| Formula | Symmetry | Case | Theory | Result |
|---|---|---|---|---|
| iron diboride | Pnma | -1% (010) biaxial strain | DFT (PBEsol) | strain-induced change in total energy 3.261 meV per atom; direction-averaged in-plane stress σip (positive for tension) -7.389 GPa |
| Pb2MnCdO4 | P4/mmm | - | vdW-DF-C09 | magnetic moment 0.00 μB per atom |